First-principles data

PBEsol gives rhombohedral CaGeSe$_{2}$ in R$\bar{3}$m (remark: doubtful) a static ε$_{r}$ of 48.5.

LDA gives trigonal Ta-W-Ru compound Ta$_{4}$W$_{2}$Ru$_{3}$ in P$\bar{3}$m1 a volume of 15.5 Å^3/atom.

r2SCAN+SOC predicts that Zr5Li in P4/mmm has a D(E) averaged from about 0.2 eV below to about 0.2 eV above E$_{F}$ of 1.101 states/eV per atom.

HSE06 predicts that monoclinic RbNaTeBr$_{4}$Cl$_{2}$ in C2 has a calculated energy band gap of 3.47 eV.

HSE06 predicts that Li2HgGeS2Te2 in Fmm2 has a formation energy of -0.66 eV per atom.

vdW-DF3-opt1 predicts that rhombohedral InGeTe$_{3}$ in R$\bar{3}$ has a volume of 31.1 Å^3/atom.

PBEsol predicts that orthorhombic La-Au-Ag compound La$_{2}$AuAg$_{3}$ in Pmm2 (under 3 GPa) has a volume of 22.3 Å^3/atom.

HSE06 predicts that TiHfCAs in P63mc has a volume of 14.4 Å^3/atom.

PBEsol on HSE06 bands with spin–orbit coupling predicts that cubic Li-Nb-Os-Sn compound LiNbOsSn in F$\bar{4}$3m has an isotropic average of the electron mobility at room temperature of 247.4 cm² V⁻¹ s⁻¹ and a directionally averaged hole mobility at room temperature of 131.0 cm² V⁻¹ s⁻¹.

r2SCAN predicts that Mg2CdSnTe4 in P2/m has a ρ$_{calc}$ of 5.776 g/cm^3, a mean nearest-neighbor separation of 3.003 Å, a lattice parameter a of 7.436 Å, a unit cell dimension b of 4.315 Å, a c of 7.497 Å and a lattice angle β of the conventional cell of 109.2 deg.

HISS gives hexagonal CaGa$_{2}$Si$_{2}$ (calcium gallium silicide) in P6$_{3}$/mmc (at the lattice parameters of CaAl$_{2}$Si$_{2}$) (remark: doubtful) a D(E) averaged from about 0.2 eV below to about 0.2 eV above E$_{F}$ of 0.157 states/eV per atom.

HSEsol+SOC predicts that KHfO3 in C2/m (remark: doubtful) has a hole conductivity effective mass (directional harmonic mean) of 2.899 mₑ.

HSE06 predicts that Ti2GeSi2 in Immm has a calculated energy band gap of 0.00 eV.

PBEsol gives hexagonal Mg-Ti compound MgTi$_{5}$ in P$\bar{6}$m2 (under 5 GPa) a volume of 16.7 Å^3/atom.

vdW-DF3-opt2 predicts that trigonal La$_{3}$As$_{2}$Sb in P$\bar{3}$m1 has a volume of 30.8 Å^3/atom.

PBEsol predicts that Ag2CdSiTe4 in I-42m has a volume of 30.5 Å^3/atom.

MS-PBEl predicts that cubic lithium nitride (Li$_{3}$N) in Pm$\bar{3}$m (+3% uniaxial deformation along [001]) has a strain energy of 2.985 meV atom⁻¹ and a σ (uniaxial, tension positive) of 2.974 GPa.

r2SCAN gives orthorhombic Sr-Zn-Ga-Sn compound SrZnGa$_{2}$Sn in Imm2 a resistivity ρ at 300 K of 33.3 μΩ·cm.

PET-OMAD-S (machine-learned potential) predicts that CsCl-type iron monosilicide (under 9 GPa) has a polycrystalline longitudinal elastic wave velocity v$_{l}$ of 8.219 km/s, a S-wave velocity of the polycrystalline material of 4.530 km/s and a Debye temperature (elastic) of 701.0 K. In the lab, FeSi (P213) at ambient pressure shows a Debye temperature of 520 K.

HSE06 gives AgAuSn8 in C222 (-2% biaxial strain in the (100) plane) a calculated energy band gap of 0.00 eV.

PET-OMAD-S (machine-learned potential) gives tetragonal LaRh$_{2}$Si$_{2}$N in I4/mmm (+1.5% equibiaxial strain in (100)) (remark: without LO-TO splitting) an ω$_{max}$(Γ) of 934 cm^-1.

PBEsol gives tetragonal Ag-Al compound AgAl$_{4}$ in I4/mmm a frequency of the lowest Γ-point optical mode (negative values denote imaginary frequencies) of 65.79 cm^-1.

PBEsol gives Ba3Ga2WO9 in P-3m1 a static refractive index n(0) averaged over directions of 2.264 and a n$_{e}$ − n$_{o}$ of 0.004.

r2SCAN+D3(BJ) predicts that trigonal HfZr$_{3}$Se$_{6}$Te$_{2}$ in P3m1 (+0.75% equibiaxial strain in (0001)) (remark: without LO-TO splitting) has an ω$_{max}$(Γ) of 254 cm^-1.